Calculated properties

At the r2SCAN+rVV10 level, polar orthorhombic (Pca21) ZrO2 with Y on 18.8% of the cation sites and compensating vacancies on 4.69% of the O sites (stress-free, one quasi-random Zr26Y6O61 cell, single domain, axis 1 the long one and 3 along the polarization as counted from fluorite) (remark: not checked against measurements; the polar phase is strongly distorted; a more distorted form of the stress-free polar phase is lower) shows an elastic modulus C11 of 307 GPa, an elastic modulus C22 of 378 GPa, an elastic modulus C33 of 380 GPa, an elastic modulus C23 of 132 GPa, an elastic modulus C13 of 100 GPa and an elastic modulus C12 of 126 GPa. At the LDA level, polar orthorhombic (Pca21) ZrO2 with Ni on 3.12% of the cation sites and compensating vacancies on 1.56% of the O sites (stress-free, one quasi-random Zr31NiO63 cell, single domain, axis 1 the long one and 3 along the polarization as counted from fluorite) (remark: not checked against measurements) shows an elastic modulus C11 of 378 GPa, an elastic modulus C22 of 378 GPa, an elastic modulus C33 of 368 GPa, an elastic modulus C23 of 132 GPa, an elastic modulus C13 of 127 GPa and an elastic modulus C12 of 158 GPa. According to HSE06, polar orthorhombic (Pca21) ZrO2 with La on 3.12% of the cation sites, Gd on 3.12% of the cation sites and compensating vacancies on 1.56% of the O sites (stress-free, one quasi-random Zr30LaGdO63 cell, single domain, axis 1 the long one and 3 along the polarization as counted from fluorite) (remark: not checked against measurements) has an elastic modulus C11 of 331 GPa, an elastic modulus C22 of 372 GPa, an elastic modulus C33 of 373 GPa, an elastic modulus C23 of 121 GPa, an elastic modulus C13 of 98 GPa and an elastic modulus C12 of 127 GPa. According to r2SCAN+rVV10, wurtzite Al0.67Sc0.33N with Ga on 16.7% of the cation sites ((0001) film at +3% biaxial strain, one quasi-random Al24Sc16Ga8N48 cell, single domain) (remark: not checked against measurements) has an elastic modulus C11 of 280 GPa, an elastic modulus C12 of 131 GPa, an elastic modulus C13 of 124 GPa, an elastic modulus C33 of 157 GPa and an elastic modulus C44 of 116 GPa. At the PBEsol level, wz-AlN:Zn,Si with 8.33% Zn and 8.33% Si as percentages of all cation sites ((0001) film at -3% biaxial strain, one quasi-random Al40Zn4Si4N48 cell, single domain) (remark: not checked against measurements) shows an elastic modulus C11 of 420 GPa, an elastic modulus C12 of 177 GPa, an elastic modulus C13 of 114 GPa, an elastic modulus C33 of 435 GPa and an elastic modulus C44 of 93 GPa. According to r2SCAN, ZrO2 in the polar orthorhombic Pca2_1 structure with Y replacing 6.25% and Ge replacing 3.12% of the cations, charge-balanced by vacancies on 1.56% of the O sites (stress-free, one quasi-random Zr29Y2GeO63 cell, single domain, axis 1 the long one and 3 along the polarization as counted from fluorite) (remark: not checked against measurements) has an elastic modulus C11 of 311 GPa, an elastic modulus C22 of 375 GPa, an elastic modulus C33 of 378 GPa, an elastic modulus C23 of 127 GPa, an elastic modulus C13 of 102 GPa and an elastic modulus C12 of 126 GPa. At the PBEsol level, polar orthorhombic (Pca21) Hf0.5Zr0.5O2 with La on 6.25% of the cation sites, compensating vacancies on 1.56% of the O sites and uncompensated vacancies on 1.56% of the O sites (stress-free, one quasi-random Hf15Zr15La2O62 cell, single domain, axis 1 the long one and 3 along the polarization as counted from fluorite) (remark: not checked against measurements; the gap is narrow, which makes responses unsure) shows an elastic modulus C11 of 344 GPa, an elastic modulus C22 of 349 GPa, an elastic modulus C33 of 343 GPa, an elastic modulus C23 of 118 GPa, an elastic modulus C13 of 109 GPa and an elastic modulus C12 of 138 GPa. At the r2SCAN+rVV10 level, Pca2₁ HfO2 with 6.25% Ce on the cation sites ((001) film at +3% biaxial strain, one quasi-random Hf30Ce2O64 cell, single domain, axis 1 the long one and 3 along the polarization as counted from fluorite) (remark: not checked against measurements) shows an elastic modulus C11 of 138 GPa, an elastic modulus C22 of 349 GPa, an elastic modulus C33 of 336 GPa, an elastic modulus C23 of 99 GPa, an elastic modulus C13 of 35 GPa and an elastic modulus C12 of 24 GPa. According to r2SCAN, wz-GaN:Zn,Ti with 16.7% Zn and 16.7% Ti as percentages of all cation sites ((0001) film at -2% biaxial strain, one quasi-random Ga32Zn8Ti8N48 cell, single domain) (remark: not checked against measurements) has an elastic modulus C11 of 336 GPa, an elastic modulus C12 of 157 GPa, an elastic modulus C13 of 119 GPa, an elastic modulus C33 of 361 GPa and an elastic modulus C44 of 75 GPa. According to LDA, Y/Ta co-substituted Pca2₁ Hf0.5Zr0.5O2 (Y on 3.12% of cation sites, Ta on 3.12% of cation sites) (stress-free, one quasi-random Hf15Zr15YTaO64 cell, single domain, axis 1 the long one and 3 along the polarization as counted from fluorite) (remark: not checked against measurements) has an elastic modulus C11 of 410 GPa, an elastic modulus C22 of 403 GPa, an elastic modulus C33 of 382 GPa, an elastic modulus C23 of 136 GPa, an elastic modulus C13 of 130 GPa and an elastic modulus C12 of 168 GPa. According to r2SCAN, polar orthorhombic (Pca21) ZrO2 with Pb on 3.12% of the cation sites and compensating vacancies on 1.56% of the O sites (stress-free, one quasi-random Zr31PbO63 cell, single domain, axis 1 the long one and 3 along the polarization as counted from fluorite) (remark: not checked against measurements) has an elastic modulus C11 of 336 GPa, an elastic modulus C22 of 357 GPa, an elastic modulus C33 of 359 GPa, an elastic modulus C23 of 117 GPa, an elastic modulus C13 of 96 GPa and an elastic modulus C12 of 124 GPa. According to LDA, wurtzite Al0.75Sc0.25N with As on 8.33% of the anion sites (stress-free, one quasi-random Al36Sc12N44As4 cell, single domain) (remark: not checked against measurements) has an elastic modulus C11 of 301 GPa, an elastic modulus C12 of 151 GPa, an elastic modulus C13 of 115 GPa, an elastic modulus C33 of 229 GPa and an elastic modulus C44 of 91 GPa.